Simulation summary

LiGaGe-type LiZnSb by HSE06@PBE → calculated smallest direct gap 0.967 eV
In2GaAlS6 [Cm] by SCAN → calculated smallest direct gap 1.829 eV
NaLaZr2O6 [#225] by GW (G₀W₀@PBE) (remark: doubtful: the step to a band edge, which was taken from another method's bands, may not hold here) → calculated smallest direct gap 3.974 eV
zinc-blende CdSe [#216], at 2 GPa by GW (G₀W₀@PBE) → calculated smallest direct gap 1.362 eV [measured: CdSe (zincblende, F-43m) at ambient pressure: band gap 1.7 eV (300 K)]
wurtzite SiGe [P63mc] by r²SCAN+rVV10 → calculated smallest direct gap 0.781 eV
Sc5In2N7 [R-3m] by WC → calculated smallest direct gap 1.471 eV
CdMg3SSe3 [R3m] by HSE06@PBE → calculated smallest direct gap 3.015 eV
ZnTa2O6 [#12] by GW (G₀W₀@PBEsol) → calculated smallest direct gap 5.907 eV [measured: ZnTa2O6 (Pbcn): band gap 4.36 eV]